Simulation summary

Formula & Symmetry & Functional & Main component V$_{zz}$ of the EFG tensor at Sr [×10²¹ V/m²] & Electric field gradient asymmetry η at the strontium nucleus & Sr quadrupolar coupling constant C$_Q$ (absolute value) [MHz] & max. NQR freq. (Sr) [MHz] & Main component V$_{zz}$ of the EFG tensor at Cu [×10²¹ V/m²] & Electric field gradient asymmetry η at the copper nucleus \\
\hline
hexagonal SrCuSn & P$\bar{6}$m2, #187 & r2SCAN & -1.45 & 0.00 & 10.7 & 1.78 & 7.32 & 0.00 \\